According to HSE06 on r2SCAN+rVV10 geometries, the polar Pca2₁ phase of Hf0.5Zr0.5O2 with 6.25 cat.% Y and compensating vacancies on 1.56% of O sites ((111) film with ε_xx = ε_yy = 0% in the film plane, one Hf15Zr15Y2O63 SQS supercell, homogeneous reversal, former spacer layers carrying the polarization afterwards and former polar layers acting as spacers) has a theoretical bandgap (at the transition state) of 5.2 eV.

At the HSE06 on r2SCAN+rVV10 geometries level, perovskite SrTiO3:Al,Nb (1 Al_Ti + 1 Nb_Ti per 4 f.u.) (lowest in energy of the arrangements tried, relaxed to σ_ij = 0, P4/m space group) (remark: not checked against measurements) shows a theoretical bandgap of 3.0 eV.

At the HSE06 on r2SCAN+rVV10 geometries level, the nonpolar orthorhombic Pbcn polymorph of HfO2 (epitaxially strained to the (011) plane of the polar phase at +1% biaxial strain, in its own lowest-energy orientation) (remark: not checked against measurements) shows a theoretical bandgap of 6.5 eV.

According to LDA, layered hexagonal phase of GaN with a lanthanum cation fraction of 8.33%, constrained to stay flat (epitaxially strained to the (0001) plane of the wurtzite phase at -1% biaxial strain, single Ga44La4N48 SQS) (remark: the same calculation in HSE06 missed its lab check) has a theoretical bandgap (counting any defect levels) of 1.4 eV.

According to HSE06 on r2SCAN+rVV10 geometries, antipolar orthorhombic (Pbca) ZrO2 with Ge on 6.25% of the cation sites (clamped to the polar phase's (111) plane at -2% biaxial strain, in its own lowest orientation, one quasi-random Zr30Ge2O64 cell) (remark: not checked against measurements) has a theoretical bandgap (counting any defect levels) of 5.0 eV.

According to PBEsol, HfO2 in the antipolar Pbca phase with Si substituting on 3.12% of cation sites and uncompensated V_O on 1.56% of O sites (unstressed, disorder represented by a single Hf31SiO63 quasirandom cell) (remark: not checked against measurements) has a theoretical bandgap (counting any defect levels) of 2.1 eV.

At the r²SCAN level, tetragonal (P42/nmc) ZrO2 with Lu on 12.5% of the cation sites and Ta on 12.5% of the cation sites (stress-free, one quasi-random Zr24Lu4Ta4O64 cell) (remark: not checked against measurements) shows a theoretical bandgap (counting any defect levels) of 4.1 eV.

According to HSE06 on r2SCAN+rVV10 geometries, Hf0.5Zr0.5O2:La,Ta (3.12 and 3.12 cat%, respectively) in the monoclinic P21/c phase (unstressed, disorder represented by a single Hf15Zr15LaTaO64 quasirandom cell) (remark: not checked against measurements) has a theoretical bandgap (counting any defect levels) of 5.2 eV.